DFT results

formula & space group & theory & formation energy [eV/atom] \\
\hline
Al$_{5}$Cu$_{2}$Zr & No. 139 & r²SCAN & -0.37 \\
PuAcLi$_{2}$O$_{6}$ & No. 148 & r2SCAN+U & -2.71 \\
AgPdBa$_{2}$ & No. 11 & r²SCAN & -0.43 \\
MgHfIrZn & F-43m & r²SCAN & -0.54 \\
Sn$_{2}$InBaBr$_{8}$ & No. 10 & r2SCAN+rVV10 & -1.17 \\
Cu$_{6}$Pt$_{5}$Ni & No. 71 & r²SCAN & -0.12 \\
Co$_{3}$NiF$_{8}$ & No. 1 & r2SCAN+U & -2.24 \\
CaYGa2Al2 & P-3m1 & r²SCAN & -0.54 \\
CuIr$_{3}$Y$_{2}$Ge$_{4}$ & No. 115 & r²SCAN & -0.72 \\
AlIrSc & No. 62 & r²SCAN & -1.00 \\
VDyO$_{4}$ & No. 88 & r²SCAN & -3.29 \\
SbBO$_{4}$ & No. 141 & r²SCAN & -1.79 \\
Ga$_{2}$Pt$_{2}$MgLa & No. 164 & r²SCAN & -0.98 \\
Fr2NaI & P4/mmm & r2SCAN+rVV10 & -0.81 \\
InY$_{2}$Si$_{2}$ & No. 127 & r²SCAN & -0.75 \\
UBeCsSe$_{3}$ & No. 63 & r2SCAN+rVV10 & -1.34 \\
ZrCuTlSe$_{3}$ & No. 63 & r²SCAN & -1.03 \\
Y2NiIr3Si4 & P-4m2 & r²SCAN & -1.04 \\
VTi$_{4}$Se$_{8}$ & No. 12 & r²SCAN & -1.31 \\
FeFr$_{3}$Br$_{5}$ & No. 72 & r2SCAN+U+rVV10 & -1.63 \\
RhLaS & No. 187 & r²SCAN & -1.53 \\
Zr$_{3}$MnSe$_{6}$ & No. 148 & r²SCAN & -1.46 \\
Zn$_{2}$PbRb$_{2}$Se$_{4}$ & No. 12 & r2SCAN+rVV10 & -1.01 \\
LiPtAl2 & Fm-3m & r²SCAN & -0.89 \\